| Formula | Case | Theory | Remark | Core-level Al 2p3/2 binding-energy shift (relative to the substrate's own line) [eV] | Initial-state part of the Al 2p3/2 shift (relative to the substrate's own line) [eV] | Final-state (screening) part of the Al 2p3/2 shift (relative to the substrate's own line) [eV] |
|---|---|---|---|---|---|---|
| clean (0001)-oriented α-Al$_{2}$O$_{3}$ surface | surface Al atom (bonded to 5 O; 0.7 Å below the adsorbate-free surface's top heavy atom) beside reacted InMe3 (split into CH3In (on O) and 2 × CH3 (on Al)), θ = 0.73 nm⁻² | r2SCAN ΔSCF on r2SCAN+rVV10 geometries | its lab check passed, but had no case like this; other products may be lower | -0.15 | -0.30 | 0.15 |